Computed values

1. Sr2Pt3ZnAs4 [P-4m2, #115]: r²SCAN lightness (L*) 69, CIELAB a* 6, b* value 3, CIELAB chroma 7
2. Cu4SbP10 [R3m, #160]: r²SCAN lightness (L*) 69, CIELAB a* 1, b* value 0.00, CIELAB chroma 1
3. CaZn13 [Fm-3c, #226]: r²SCAN lightness (L*) 87, CIELAB a* 1, b* value -1, CIELAB chroma 1
4. HfV4Mo [F-43m]: r²SCAN lightness (L*) 85, CIELAB a* -2, b* value 4, CIELAB chroma 5
5. Y2IrPt3Ga4 [P-4m2, #115]: r²SCAN lightness (L*) 77, CIELAB a* -2, b* value 5, CIELAB chroma 5
6. Sc3Zr5 [Cmmm, #65]: r²SCAN lightness (L*) 78, CIELAB a* 3, b* value 3, CIELAB chroma 4
7. Hf3NiRhPdAl3 [P-6]: r²SCAN lightness (L*) 79, CIELAB a* -2, b* value 1, CIELAB chroma 2
8. Y5CuSe4 [C2/m, #12]: r²SCAN lightness (L*) 67, CIELAB a* 5, b* value 25, CIELAB chroma 25
9. SrAgZn3 [Cmcm, #63]: r²SCAN lightness (L*) 89, CIELAB a* 0.00, b* value 2, CIELAB chroma 2
10. Ti2RuRh9 [P4/mmm]: r²SCAN lightness (L*) 87, CIELAB a* 1, b* value 0.00, CIELAB chroma 1
11. FeNi3 [P4/mmm, #123]: r²SCAN lightness (L*) 85, CIELAB a* -1, b* value 0.00, CIELAB chroma 1
12. BaSr3In3 [R-3m, #166]: r²SCAN lightness (L*) 71, CIELAB a* 7, b* value -13, CIELAB chroma 14
13. BaGaGe [P63/mmc, #194]: r²SCAN lightness (L*) 71, CIELAB a* 1, b* value 2, CIELAB chroma 3
14. Ca3IrGa3Ge2 [P-62m, #189]: r²SCAN lightness (L*) 78, CIELAB a* -6, b* value 2, CIELAB chroma 6
15. Au4InGe [C2/m, #12]: r²SCAN lightness (L*) 86, CIELAB a* 1, b* value 2, CIELAB chroma 2
16. AcZrAsO2 [Cmcm]: r²SCAN lightness (L*) 57, CIELAB a* 1, b* value -1, CIELAB chroma 2